Computed values

formula  system  method  result
gas-phase reaction Li(NEtMe) → LiH + MeN=CHMe  -  PBE0-D3(BJ)  magnitude of the imaginary vibrational frequency at the first-order saddle point 237 1/cm; TS C-H bond distance (cleaving bond) 2.326 angstrom; TS Li-N bond distance (cleaving bond) 1.936 angstrom; Li···H separation in the TS structure for the nascent bond 1.640 angstrom
gas-phase reaction Al(iPr-amd)(C2H5)2 → Al(CH3CH(CH3)NC(CH2)NCH(CH3)CH3)(C2H5) + C2H6  iPr-amd: N,N'-diisopropylacetamidinate  PBE0-D3(BJ)  ν‡ (magnitude of the imaginary frequency) 1339 1/cm; stretched C-H bond length in the TS geometry (bond breaking) 1.517 angstrom; stretched Al-C bond length in the TS geometry (bond breaking) 2.238 angstrom; TS C···H distance (bond formation) 1.415 angstrom
the gas-phase reaction Ru(thd)2(CO)2 + H2 → RuH(thd)(CO)2 + Hthd  thd: 2,2,6,6-tetramethyl-3,5-heptanedionato  PBE0-D3(BJ)  magnitude of the imaginary vibrational frequency at the first-order saddle point 252 1/cm; r_TS(H-H, breaking) 0.771 angstrom; TS Ru-O bond distance (cleaving bond) 2.775 angstrom; O···H separation in the TS structure for the nascent bond 1.788 angstrom; Ru···H separation in the TS structure for the nascent bond 2.237 angstrom
the gas-phase reaction Ir(iPr-amd)(C2H4)2 + NH3 → Ir(NH2)(C2H4)2 + HiPr-amd  iPr-amd: N,N'-diisopropylacetamidinato  PBE0-D3(BJ)  magnitude of the imaginary vibrational frequency at the first-order saddle point 1133 1/cm; TS N-H bond distance (cleaving bond) 1.262 angstrom; TS Ir-N bond distance (cleaving bond) 3.107 angstrom; N···H separation in the TS structure for the nascent bond 1.304 angstrom; Ir···N separation in the TS structure for the nascent bond 2.063 angstrom
the gas-phase reaction RhF3 + H2 → RhHF2 + HF  -  PBE0-D3(BJ)  magnitude of the imaginary vibrational frequency at the first-order saddle point 1047 1/cm; r_TS(H-H, breaking) 0.983 angstrom; TS Rh-F bond distance (cleaving bond) 2.026 angstrom; F···H separation in the TS structure for the nascent bond 1.254 angstrom; Rh···H separation in the TS structure for the nascent bond 1.743 angstrom
the gas-phase reaction Al(CH3)BrCl → AlCl + CH3Br  -  PBE0-D3(BJ)  ν‡ (magnitude of the imaginary frequency) 745 1/cm; stretched Al-Br bond length in the TS geometry (bond breaking) 2.482 angstrom; stretched Al-C bond length in the TS geometry (bond breaking) 2.676 angstrom; TS C···Br distance (bond formation) 2.392 angstrom
gas-phase reaction Ga(OEt)3 + H2O → Ga(OH)(OEt)2 + EtOH  -  PBE0-D3(BJ)  magnitude of the imaginary vibrational frequency at the first-order saddle point 985 1/cm; TS O-H bond distance (cleaving bond) 1.202 angstrom; TS Ga-O bond distance (cleaving bond) 1.935 angstrom; O···H separation in the TS structure for the nascent bond 1.238 angstrom; Ga···O separation in the TS structure for the nascent bond 1.963 angstrom
gas-phase reaction Ti(OiPr)4 + NH3 → Ti(NH2)(OiPr)3 + iPrOH  -  PBE0-D3(BJ)  magnitude of the imaginary vibrational frequency at the first-order saddle point 831 1/cm; TS N-H bond distance (cleaving bond) 1.363 angstrom; TS Ti-O bond distance (cleaving bond) 2.131 angstrom; O···H separation in the TS structure for the nascent bond 1.132 angstrom; Ti···N separation in the TS structure for the nascent bond 2.107 angstrom
gas-phase reaction Sn(iPr)(NMe2)3 + NH3 → Sn(iPr)(NH2)(NMe2)2 + HNMe2  -  PBE0-D3(BJ)  magnitude of the imaginary vibrational frequency at the first-order saddle point 1134 1/cm; TS N-H bond distance (cleaving bond) 1.327 angstrom; TS Sn-N bond distance (cleaving bond) 2.212 angstrom; N···H separation in the TS structure for the nascent bond 1.249 angstrom; Sn···N separation in the TS structure for the nascent bond 2.326 angstrom
the gas-phase reaction Ta(NEt)(OtBu)3 → Ta(NEt)(OH)(OtBu)2 + Me2C=CH2  -  PBE0-D3(BJ)  magnitude of the imaginary vibrational frequency at the first-order saddle point 1365 1/cm; TS C-H bond distance (cleaving bond) 1.237 angstrom; TS O-C bond distance (cleaving bond) 2.263 angstrom; O···H separation in the TS structure for the nascent bond 1.463 angstrom
gas-phase reaction Se(OtBu)2 + H2O → Se(OH)(OtBu) + tBuOH  -  PBE0-D3(BJ)  magnitude of the imaginary vibrational frequency at the first-order saddle point 131 1/cm; TS O-H bond distance (cleaving bond) 1.665 angstrom; TS Se-O bond distance (cleaving bond) 2.223 angstrom; O···H separation in the TS structure for the nascent bond 0.991 angstrom; Se···O separation in the TS structure for the nascent bond 2.001 angstrom
the gas-phase reaction CoCl2(tmeda) + H2 → CoHCl(tmeda) + HCl  tmeda: tetramethylethylenediamine  ωB97M-V  magnitude of the imaginary vibrational frequency at the first-order saddle point 380 1/cm; r_TS(H-H, breaking) 1.067 angstrom; TS Co-Cl bond distance (cleaving bond) 3.502 angstrom; Cl···H separation in the TS structure for the nascent bond 1.517 angstrom; Co···H separation in the TS structure for the nascent bond 1.654 angstrom